formula  case  theory  remark  result
fluorine-passivated Si(100)-2×1 surface with one fluorine atom on each dimer atom  etch step (*Si)2(*SiF)Si• + HCl(g) → (*Si)2(*SiF)SiCl + H(g) (the dangling bond taking Cl from HCl), A_cell = 1.18 nm²  r2SCAN+rVV10  this method missed its lab check on barriers; semilocal DFT tends to lower or remove radicals' barriers  activation energy E_a with respect to the adsorbed reactant state 0.89 eV; TS energy relative to isolated reactants 0.59 eV; reverse barrier from the adsorbed products 0.21 eV; maximum energy increase from any state to any later state along the reaction path, counting desorption 0.89 eV
amorphous SiO2 with 4.1 OH per nm²  reaction O-H* + Si(nPr)Cl3 → O-SiCl3* + C3H8 (first ligand exchange), 1.45 nm² cell  r2SCAN+rVV10  this method missed its lab check on barriers; one patch of a glass that a learned potential made  energy barrier measured from the adsorbed state 2.07 eV; E_TS relative to separated reactants 1.27 eV; reverse barrier from the adsorbed products 3.01 eV; energetic span δE, max(E_j − E_i) with state j after state i, desorption included 2.07 eV